First-principles data

Task: estimate the PBE0-D3(BJ) result for the gas-phase reaction InMe2(NHEt) → InHMe2 + HN=CHMe (remark: not checked against measurements).
Answer: ΔH_298K for the reaction 113.4 kJ/mol and reaction entropy ΔS<sub>r</sub> (298 K, 1 bar) 158 J/(mol K)

Task: estimate the ωB97M-V//ωB97X-D3(BJ) result for the gas-phase addition Mo((CH3)3CN)2(N(CH3)2)2 + H2 → MoH((CH3)3CNH)((CH3)3CN)(N(CH3)2)2 (remark: not checked against measurements).
Answer: 298 K reaction enthalpy 24.6 kJ/mol, reaction Gibbs energy Δ<sub>r</sub>G at 100 °C and 1 bar 80.9 kJ/mol, reaction Gibbs energy Δ<sub>r</sub>G at 200 °C and 1 bar 95.4 kJ/mol, reaction Gibbs energy Δ<sub>r</sub>G at 300 °C and 1 bar 110.0 kJ/mol and reaction Gibbs energy Δ<sub>r</sub>G at 400 °C and 1 bar 124.5 kJ/mol

Q: What does ωB97M-V//PBE0-D3(BJ) give for the gas-phase reaction ZnMe(iBu) → ZnHMe + Me2C=CH2 (remark: not checked against measurements)?
A: The ΔH_298K for the reaction is 85.2 kJ/mol, the reaction Gibbs free energy at 298 K and 1 bar is 43 kJ/mol, the reaction Gibbs free energy at 500 K and 1 bar is 11 kJ/mol and the reaction Gibbs free energy at 700 K and 1 bar is -20 kJ/mol.

Q: What does ωB97M-V//PBE0-D3(BJ) give for the gas-phase reaction TeH(nPr) → TeH2 + propene (remark: not checked against measurements)?
A: The ΔH_298K for the reaction is 81.6 kJ/mol, the reaction Gibbs free energy at 298 K and 1 bar is 37 kJ/mol, the reaction Gibbs free energy at 500 K and 1 bar is 6 kJ/mol and the reaction Gibbs free energy at 700 K and 1 bar is -25 kJ/mol.

Task: estimate the optB88-vdW//PBE0-D3(BJ) result for the gas-phase reaction SiBrI3 → SiBrI2 + I.
Answer: ΔH_298K of reaction 251.9 kJ/mol

Task: estimate the optB88-vdW//PBE0-D3(BJ) result for the gas-phase reaction CH3CH(CH3)OH → CH3C(CH3)OH + H (remark: not checked against measurements).
Answer: ΔH_298K of reaction 376.1 kJ/mol

Task: estimate the ωB97M(2)//PBE0-D3(BJ) result for the gas-phase reaction ZnH(SH) → Zn + H2S (remark: not checked against measurements).
Answer: ΔH_298K for the reaction 75.4 kJ/mol

Task: estimate the PBE0-D3(BJ)//ωB97X-D3(BJ) result for the gas-phase abstraction Ru(C2H5)Cp(CO)2 + OH → Ru(C2H4)Cp(CO)2 + H2O (remark: the same calculation in ωB97M-V missed its lab check on transition metals' reaction enthalpies).
Answer: 298 K reaction enthalpy -110.5 kJ/mol

Task: estimate the rev-vdW-DF2//PBE0-D3(BJ) result for the gas-phase reaction Al(N(CH3)2)2(CH3O) → Al(N(CH3)2)(CH3N)(CH3O) + CH3 (remark: not checked against measurements).
Answer: ΔH_298K of reaction 356.0 kJ/mol

Task: estimate the r2SCAN-D4//ωB97X-D3(BJ) result for the gas-phase conversion of ZrCl<sub>4</sub> to Zr(SiH<sub>3</sub>)Cl<sub>3</sub> via silylation by Si<sub>2</sub>H<sub>6</sub> with release of SiH<sub>3</sub>Cl (remark: not checked against measurements).
Answer: 298 K reaction enthalpy 117.1 kJ/mol

Q: What does ωB97M-V//PBE0-D3(BJ) give for the gas-phase reaction AsH2(NEtMe) → AsH2(NHMe) + C2H4 (remark: not checked against measurements)?
A: The ΔH_298K for the reaction is 77.5 kJ/mol, the reaction Gibbs free energy at 298 K and 1 bar is 29 kJ/mol, the reaction Gibbs free energy at 500 K and 1 bar is -4 kJ/mol and the reaction Gibbs free energy at 700 K and 1 bar is -38 kJ/mol.

Q: What does ωB97M-V//PBE0-D3(BJ) give for the gas-phase reaction cyclo[C(CH3)(SiH3)CHCHCHCH] → cyclo[C(SiH3)CHCHCHCH] + CH3 (remark: not checked against measurements)?
A: The ΔH_298K of reaction is 302.4 kJ/mol.

Task: estimate the ωB97M-V//PBE0-D3(BJ) result for the gas-phase reaction SiCl(CH3)3 → SiCl(CH3)2 + CH3 (remark: not checked against measurements).
Answer: ΔH_298K of reaction 397.7 kJ/mol

Task: estimate the optB88-vdW//PBE0-D3(BJ) result for the gas-phase reaction cyclo[C(CHCH2)CHCHCHCHCH] → cyclo[C(CCH)CHCHCHCHCH] + H2 (remark: not checked against measurements).
Answer: ΔH_298K of reaction 165.1 kJ/mol

Q: What does CCSD(T)//PBE0-D3(BJ) give for the gas-phase reaction S(NEtMe)2 → SH(NEtMe) + MeN=CHMe (remark: not checked against measurements)?
A: The ΔH_298K for the reaction is 34.0 kJ/mol.

Q: What does optB88-vdW//PBE0-D3(BJ) give for the gas-phase reaction Al(N(CH3)2)2(hfac) → Al(CH3NCH2)(hfac) + HN(CH3)2 (hfac: hexafluoroacetylacetonate) (remark: not checked against measurements)?
A: The ΔH_298K of reaction is 283.2 kJ/mol.

Task: estimate the CCSD(T)//PBE0-D3(BJ) result for the gas-phase reaction Mo((CH3)3CN)2Cl2 → Mo((CH3)3CN)Cl2 + (CH3)3CN (remark: not checked against measurements; a species has a lower, rearranged form).
Answer: ΔH_298K of reaction 453.7 kJ/mol

Task: estimate the ωB97M-V//PBE0-D3(BJ) result for the gas-phase reaction SiI4 + H2S → SiI3(SH) + HI (remark: not checked against measurements).
Answer: ΔH_298K for the reaction 16.4 kJ/mol, reaction Gibbs free energy at 298 K and 1 bar 11 kJ/mol, reaction Gibbs free energy at 500 K and 1 bar 6 kJ/mol and reaction Gibbs free energy at 700 K and 1 bar 1 kJ/mol

Q: What does CCSD(T)//PBE0-D3(BJ) give for the gas-phase reaction EtCpH → cyclo[C(CHCH3)CHCHCHCH] + H2 (EtCpH: 1-ethylcyclopentadiene) (remark: not checked against measurements)?
A: The ΔH_298K of reaction is 103.3 kJ/mol.

Q: What does ωB97M-V//PBE0-D3(BJ) give for the gas-phase reaction SeH(nPr) → SeH2 + propene (remark: not checked against measurements)?
A: The ΔH_298K for the reaction is 74.7 kJ/mol, the reaction Gibbs free energy at 298 K and 1 bar is 31 kJ/mol, the reaction Gibbs free energy at 500 K and 1 bar is 0.0 kJ/mol and the reaction Gibbs free energy at 700 K and 1 bar is -30 kJ/mol.

Q: What does r2SCAN-D4//ωB97X-D3(BJ) give for the gas-phase reaction MoH2Cp2 + cyclo[OSiH2OSiH2OSiH2] → MoH(OSiH2OSiH2OSiH3)Cp2 (second reactant: a molecular model of a siloxane ring of three Si; surface modeled: silica) (remark: not checked against measurements)?
A: The 298 K reaction enthalpy is 73.1 kJ/mol.

Q: What does CCSD(T)//ωB97X-D3(BJ) give for the formation of PtH(CH<sub>3</sub>)<sub>2</sub>(OH) from Pt(CH<sub>3</sub>)<sub>2</sub> and H<sub>2</sub>O by gas-phase oxidative addition (remark: the same calculation in ωB97M-V missed its lab check on transition metals' reaction enthalpies)?
A: The 298 K reaction enthalpy is -0.9 kJ/mol.

Q: What does r2SCAN-D4//ωB97X-D3(BJ) give for the gas-phase silylation TiF4 + SiHCl3 → Ti(SiCl3)F3 + HF (remark: not checked against measurements)?
A: The 298 K reaction enthalpy is 203.6 kJ/mol.

Q: What does r2SCAN-D4//PBE0-D3(BJ) give for the gas-phase reaction Al(CH3CH(CH2)CH3)2(acac) → Al(CH3C(O)CHC(CH2)O)(CH3CH(CH2)CH3) + CH3CH(CH3)CH3 (acac: acetylacetonate) (remark: not checked against measurements)?
A: The ΔH_298K of reaction is 100.0 kJ/mol.

Q: What does PBE0-D3(BJ) give for the gas-phase reaction Rh(CH2CHCH2)(CO)2 → Rh(CO)2 + CH2CHCH2 (remark: not checked against measurements)?
A: The ΔH_298K of reaction is 311.3 kJ/mol and the reaction entropy ΔS at T = 298 K and p = 1 bar is 193 J/(mol K).

Task: estimate the PBE0-D3(BJ)//ωB97X-D3(BJ) result for the gas-phase addition of HCHO to MoO<sub>2</sub>Cl<sub>2</sub> to form Mo(HCOO)(OH)Cl<sub>2</sub> (remark: not checked against measurements).
Answer: 298 K reaction enthalpy -55.9 kJ/mol

Q: What does RPBE//PBE0-D3(BJ) give for the gas-phase reaction Al(CH3CH(CH2)CH3)2I → Al(CH3CH(CH2)CH3)2 + I (remark: not checked against measurements)?
A: The ΔH_298K of reaction is 327.4 kJ/mol.

Q: What does CCSD(T)//ωB97X-D3(BJ) give for the formation of RhOCl(PF3) and N2 from RhCl(PF3) and N2O by gas-phase O-atom transfer (remark: the same calculation in ωB97M-V missed its lab check on transition metals' reaction enthalpies; a large T1 diagnostic)?
A: The 298 K reaction enthalpy is -184.5 kJ/mol.

Task: estimate the r2SCAN+rVV10//PBE0-D3(BJ) result for the gas-phase reaction MoO2F → MoO2 + F.
Answer: ΔH_298K of reaction 580.2 kJ/mol

Q: What does r2SCAN-D4//ωB97X-D3(BJ) give for the gas-phase reaction Al(CH3)3 + SiH(NH2)3 → AlH(CH3)2 + Si(CH3)(NH2)3 (second reactant: a molecular model of a hydride on nitride; surface modeled: silicon nitride) (remark: not checked against measurements; the pair has a much lower bound form, so the molecule may stay on the site instead)?
A: The 298 K reaction enthalpy is -3.6 kJ/mol.

Task: estimate the PBE0-D3(BJ) result for the gas-phase reaction Ta(iPr)Cl4 → TaHCl4 + propene (remark: not checked against measurements).
Answer: ΔH_298K for the reaction 118.4 kJ/mol and reaction entropy ΔS<sub>r</sub> (298 K, 1 bar) 166 J/(mol K)

Q: What does r2SCAN-D4//ωB97X-D3(BJ) give for the protonolysis reaction RhCl(CO)<sub>2</sub> + (CH<sub>3</sub>)<sub>3</sub>CNH<sub>2</sub> → Rh((CH<sub>3</sub>)<sub>3</sub>CNH)(CO)<sub>2</sub> + HCl in the gas phase (remark: the same calculation in ωB97M-V missed its lab check on transition metals' reaction enthalpies)?
A: The 298 K reaction enthalpy is 55.3 kJ/mol.